Calculated properties

formula	system	theory	remark	binding energy of the F 1s photoemission line (zero at the Fermi level, calibrated using one measured line) [eV]
clean Al(111)	F atom (bonded to Al of the surface) of the adsorbed product of the step WF6 → WF5* + F*, surface concentration Γ = 0.91 nm⁻²	PBEsol ΔSCF on r2SCAN+rVV10 geometries	its lab check passed, but had no case like this; the product may have lower forms	683.76
bare Pt(111)	F atom (bonded to Pt of the surface) of adsorbed atomic F, coverage 0.94 per nm²	RPBE ΔSCF on r2SCAN+rVV10 geometries	its lab check passed, but had no case like this	681.46